DFT results

Measurements on AgInSe2 (I-42d) find a band gap of 1.2 eV. Measurements on AgInSe2 (chalcopyrite, I-42d) find a band gap of 1.24 eV (direct).
Task: estimate the DFT-HSE06 result for orthorhombic AgInSe2.
Answer: calculated direct band gap 1.04 eV and calculated band gap in the presence of spin-orbit coupling 0.99 eV

Q: What does r2SCAN+rVV10 give for CsSbTe2 (P21/c, no. 14)?
A: The calculated direct band gap is 1.16 eV and the calculated band gap in the presence of spin-orbit coupling is 0.93 eV.

Task: estimate the DFT-HSE06 result for SrIrO3 (R-3c).
Answer: calculated direct band gap 0.59 eV

Task: estimate the DFT-HSE06 result for C2H10AlB5N2O10 (Pc).
Answer: calculated direct band gap 7.20 eV and calculated band gap in the presence of spin-orbit coupling 7.20 eV

Task: estimate the DFT-HSE06 result for Ba3Al3N5 (P-1, no. 2).
Answer: calculated direct band gap 2.94 eV and calculated band gap in the presence of spin-orbit coupling 2.80 eV

Q: What does r2SCAN+rVV10 give for RbNaAsH (P3m1, no. 156)?
A: The calculated direct band gap is 1.46 eV.

Q: What does r2SCAN+rVV10 give for C2H4CdIN5 (P21/c, no. 14)?
A: The calculated direct band gap is 3.68 eV and the calculated band gap in the presence of spin-orbit coupling is 3.57 eV.

Task: estimate the r2SCAN+rVV10 result for C11H12O6 (P-1, no. 2).
Answer: calculated direct band gap 3.31 eV